Computed values

With r2SCAN+rVV10, we obtain for an O atom (in Cl2H2MoNO; bonded to Mo) of the adsorbed product of the step O-MoOCl3* + NH3 → O-MoOCl2(NH2)* + HCl (earlier: MoOCl4 binds at O-H and loses Cl as HCl) on hydroxylated α-cristobalite SiO$_2$(101) (single silanols, 4.9 OH/nm²) (0.61 nm⁻² coverage) (remark: the product may have lower forms) a bond length O-Mo of 1.65 Å and a height above the adsorbate-free surface's top heavy atom of 2.8 Å.